Computed values

Calculations on SrMnCoAs2 in I-4m2 with MACE-MPA-0 (machine-learned potential) yield a shear modulus (Hill average) of 30.49 GPa, a Young's modulus (Hill average) of 78.62 GPa, an elastic constant C11 of 125.1 GPa, an elastic constant C12 of 32.22 GPa, an elastic constant C13 of 50.25 GPa and an elastic constant C33 of 64.55 GPa.
With PBE, we obtain for InAs (indium(III) arsenide) a shear modulus (Hill average) of 25.19 GPa, a Young's modulus (Hill average) of 64.42 GPa and an energy relative to the wurtzite structure of -9.48 meV/atom. In the lab, InAs (F-43m) shows a shear modulus of 28 GPa and a Young's modulus of 74 GPa.
Calculations on PdAu7 in Fm-3m with EAM (force field) yield a shear modulus (Hill average) of 30.49 GPa, a Young's modulus (Hill average) of 86.32 GPa, an elastic constant C11 of 192.4 GPa, an elastic constant C12 of 159.9 GPa, an elastic constant C44 of 46.42 GPa and a Poisson's ratio (Hill average) of 0.416.
Calculations on Ir4GeSi3 in Pm with PET-OMat-S (machine-learned potential) yield a shear modulus (Hill average) of 79.40 GPa, a Young's modulus (Hill average) of 210.1 GPa, a Poisson's ratio (Hill average) of 0.323, a longitudinal speed of sound in a polycrystal of 4.858 km/s, a transverse speed of sound in a polycrystal of 2.484 km/s and an elastic Debye temperature of 336.5 K.
With PBEsol, we obtain for NbAs (niobium arsenide) in I4_1md a shear modulus (Hill average) of 90.06 GPa, a Young's modulus (Hill average) of 231.1 GPa, an elastic constant C11 of 290.7 GPa, an elastic constant C12 of 160.1 GPa, an elastic constant C13 of 115.3 GPa and an elastic constant C33 of 249.3 GPa.
With RPBE, we obtain for rock-salt tin monotelluride a shear modulus (Hill average) of 25.69 GPa, a Young's modulus (Hill average) of 62.30 GPa, an elastic constant C11 of 101.7 GPa, an elastic constant C12 of 3.39 GPa and an elastic constant C44 of 16.12 GPa. In the lab, it shows a shear modulus of 19.7 GPa (ultrasonic pulse echo), a Young's modulus of 51.2 GPa (ultrasonic pulse echo), a C11 of 112.5 GPa (298 K), a C12 of 2.1 GPa (298 K) and a C44 of 11.33 GPa (rock salt, 300 K).
Calculations on TiCo2Hg in Fm-3m with PET-OMat-S (machine-learned potential) yield a shear modulus (Hill average) of 40.84 GPa, a Young's modulus (Hill average) of 112.6 GPa, an elastic constant C11 of 187.0 GPa, an elastic constant C12 of 138.8 GPa, an elastic constant C44 of 58.10 GPa and a Poisson's ratio (Hill average) of 0.379.
With MACE-MPA-0 (machine-learned potential), we obtain for NiPd in P4/mmm (P4/mmm atomic arrangement with 22% mixed pairs) a shear modulus (Hill average) of 62.87 GPa, a Young's modulus (Hill average) of 168.6 GPa, an elastic constant C11 of 268.0 GPa, an elastic constant C12 of 102.4 GPa, an elastic constant C13 of 160.9 GPa and an elastic constant C33 of 202.8 GPa.
Calculations on Sr2AlNbO6 (strontium aluminum niobate) in P4/mmm with MACE-MPA-0 (machine-learned potential) yield a shear modulus (Hill average) of 97.29 GPa, a Young's modulus (Hill average) of 242.2 GPa, an elastic constant C11 of 316.9 GPa, an elastic constant C12 of 93.99 GPa, an elastic constant C13 of 95.06 GPa and an elastic constant C33 of 235.2 GPa.
With PET-OMat-S (machine-learned potential), we obtain for Y3Sc4AlN8 in Pm a shear modulus (Hill average) of 114.3 GPa, a Young's modulus (Hill average) of 277.9 GPa, a Poisson's ratio (Hill average) of 0.215, a longitudinal speed of sound in a polycrystal of 8.050 km/s, a transverse speed of sound in a polycrystal of 4.849 km/s and an elastic Debye temperature of 687.9 K.
With CHGNet 0.3.0 (machine-learned potential), we obtain for B2 ScRu in Pm-3m a shear modulus (Hill average) of 22.16 GPa, a Young's modulus (Hill average) of 63.77 GPa, an elastic constant C11 of 213.0 GPa, an elastic constant C12 of 155.3 GPa, an elastic constant C44 of 18.54 GPa and a Poisson's ratio (Hill average) of 0.439. When it is measured, the Young's modulus is 155 GPa (B2).
Calculations on CoNiGeSi in Pm with MACE-MPA-0 (machine-learned potential) yield a shear modulus (Hill average) of 76.32 GPa, a Young's modulus (Hill average) of 198.4 GPa, a Poisson's ratio (Hill average) of 0.300, a longitudinal speed of sound in a polycrystal of 6.086 km/s, a transverse speed of sound in a polycrystal of 3.253 km/s and an elastic Debye temperature of 465.3 K.
With r2SCAN, we obtain for ScN in Fm-3m (on the lattice of InN) a shear modulus (Hill average) of 123.9 GPa, a Young's modulus (Hill average) of 285.7 GPa, an elastic constant C11 of 247.5 GPa, an elastic constant C12 of 81.96 GPa and an elastic constant C44 of 162.4 GPa.
With PET-MAD-S 1.6 (machine-learned potential), we obtain for InBNAs in R3m a shear modulus (Hill average) of 57.65 GPa, a Young's modulus (Hill average) of 148.8 GPa, an elastic constant C11 of 221.5 GPa, an elastic constant C12 of 62.39 GPa, an elastic constant C13 of 53.99 GPa and an elastic constant C33 of 285.3 GPa.
Calculations on InGa4AlN6 in Cm with GFN1-xTB (tight binding) yield a shear modulus (Hill average) of 45.76 GPa and a Young's modulus (Hill average) of 118.0 GPa.
With PET-OMat-S (machine-learned potential), we obtain for TiNbSi2 in Immm a shear modulus (Hill average) of 69.29 GPa, a Young's modulus (Hill average) of 180.5 GPa, a Poisson's ratio (Hill average) of 0.302, a longitudinal speed of sound in a polycrystal of 6.782 km/s, a transverse speed of sound in a polycrystal of 3.610 km/s and an elastic Debye temperature of 482.9 K.